DFT results

Formula, Symmetry, Case, Theory, Result
magnesium aluminate spinel, "Fd-3m, No. 227", cerium dopant on a magnesium site, r2SCAN meta-GGA, "r_min(Ce–O), charge state q = +1 2.14 angstrom; distance of the Ce atom from the lattice site, charge +1 0.02 angstrom; r_min(Ce–O), charge state q = 0 2.17 angstrom; distance of the Ce atom from the lattice site, charge 0 0.01 angstrom"
α-Ga2O3, R-3c, Ce on Ga's site, DD-RSH-CAM, "r_min(Ce–O), charge state q = +2 2.08 angstrom; distance of the Ce atom from the lattice site, charge +2 0.30 angstrom; r_min(Ce–O), charge state q = +1 2.09 angstrom; distance of the Ce atom from the lattice site, charge +1 0.29 angstrom; r_min(Ce–O), charge state q = 0 2.17 angstrom; distance of the Ce atom from the lattice site, charge 0 0.43 angstrom"